First-principles data

* Ta2NbBi in I4/mmm, (001) surface: r²SCAN+rVV10 surface energy γ 0.24 J m⁻²
* orthorhombic CeRuB2 (101) in Pnma, No. 62: DFT (PBE) surface energy γ 1.68 J m⁻²
* HfPdPb in P4mm, (001) surface: r²SCAN+rVV10 surface energy γ 0.41 J m⁻²
* HfLuPt<sub>2</sub> in Pmmn, (0 0 1) facet: r²SCAN+rVV10 surface energy γ 1.50 J m⁻²
* Cs2S in Fm-3m, (110) surface: r²SCAN+rVV10 surface energy γ 0.28 J m⁻²
* ordered Mg<sub>0.75</sub>Hg<sub>0.25</sub>Pt in P4/mmm, (0 0 1) facet: r2SCAN meta-GGA surface energy γ 1.06 J m⁻²
* BaBe<sub>3</sub>KP<sub>3</sub> in P4/nmm, (0 0 1) facet: r²SCAN+rVV10 surface energy γ 0.13 J m⁻²
* AlIO in Pca2<sub>1</sub>, (0 1 0) facet: r²SCAN+D4 surface energy γ 0.10 J m⁻²
* AcAs<sub>4</sub>CsRh<sub>4</sub> in P4/mmm, (0 0 1) facet: r²SCAN+rVV10 surface energy γ 0.48 J m⁻²
* Ba<sub>2</sub>CuN<sub>2</sub>Ni in P2<sub>1</sub>/c, (0 0 1) facet: r2SCAN meta-GGA surface energy γ 0.47 J m⁻²
* As<sub>2</sub>Rb<sub>3</sub>Tl in Ibam, (1 0 0) facet: r²SCAN+rVV10 surface energy γ 0.23 J m⁻²
* CaYPt2 in Fm-3m, (331) surface: r2SCAN meta-GGA surface energy γ 1.07 J m⁻²
* GaLaMg in P-62m, (11-20) facet: r²SCAN+rVV10 surface energy γ 1.17 J m⁻²
* Au<sub>3</sub>GeSr in P4/nmm, (1 0 0) facet: DFT (PBE) surface energy γ 0.55 J m⁻²
* Ag<sub>3</sub>Sb in Pmmn, (2 0 1) facet: r2SCAN meta-GGA surface energy γ 0.61 J m⁻²
* ScAg2In in Fm-3m, (110) surface: r²SCAN+rVV10 surface energy γ 1.40 J m⁻²